Calculated properties

crystal; system; method; remark; result
reaction Ru(tmm)(CO)3* + O* → Ru(CO)3* + CH2C(CH2)CH2O* on Ru(0001); tmm: trimethylenemethane; harmonic transition-state theory on rev-vdW-DF2; "this method missed its lab check on barriers; a ligand is bound by another atom than usual; DFT didn't follow the whole path"; log10 of the site-normalized backward rate constant in s⁻¹ at unit coverages, 300 °C -1.7
reaction Ir(CH2CHCHCH2)(Cp)* + O* → Ir(CH2CHCHCH2)* + cyclo[CH(O)CHCHCHCH]* on Ir(211); -; harmonic transition-state theory on RPBE//rev-vdW-DF2; "the path may rise further; only an estimate, as no saddle converged"; log10 of the site-normalized backward rate constant in s⁻¹ at unit coverages, 300 °C -16.6
the reaction Al(acac)Cl2* → Al(acac)Cl* + Cl* on Al/Cu-terminated θ-CuAl2(101); acac: acetylacetonate; harmonic transition-state theory on RPBE//rev-vdW-DF2; no saddle, as the path falls straight to the products; "log10 of the site-normalized backward rate constant in s⁻¹ at unit coverages, 300 °C 7.9; log10 of the reactive sticking coefficient at 300 °C -13.3"
the reaction Si2H6* → SiH3SiH2* + H* on Mo(321) precovered with 7.2 Cl per nm²; 1.11 nm² cell; harmonic transition-state theory on RPBE//rev-vdW-DF2; "the layer rearranges into a higher form than its reference, and a lower one may exist; an adsorbate has partly split; an adsorbed state may be short-lived"; log10 of the site-normalized backward rate constant in s⁻¹ at unit coverages, 300 °C 2.6